At the HSE06 hybrid DFT level, BeZnTe2 (010) (space group #8) (thickness t = 10.3 Å) shows a mean nearest-neighbour (NN) spacing of 2.465 angstrom, a film thickness (nucleus to nucleus) of 8.817 angstrom and a minimum interatomic distance of 2.366 angstrom.

At the HSE06 hybrid DFT level, lanthanum sesquisulfide (010) (space group #12) (thickness t = 12.6 Å) shows a mean nearest-neighbour (NN) spacing of 2.786 angstrom, a film thickness (nucleus to nucleus) of 10.30 angstrom and a minimum interatomic distance of 2.724 angstrom.

According to DFT (PBEsol), a (101)-oriented film of TaRu3Ge2 (approximately 11 Å thick, indexed in the ordered unit cell, with Pt on the outermost Ru sites) has a mean nearest-neighbour (NN) spacing of 2.549 angstrom, a separation of the outermost nuclei along the surface normal of 10.63 angstrom and a distance from a substituted site to the nearest host atom in the film of 2.530 angstrom.

According to r2SCAN meta-GGA, the (010) surface of Sc2PdCuAl4 (space group Amm2) (10.3 Å film) has a mean nearest-neighbour (NN) spacing of 2.548 angstrom, a film thickness (nucleus to nucleus) of 8.373 angstrom and a minimum interatomic distance of 2.460 angstrom.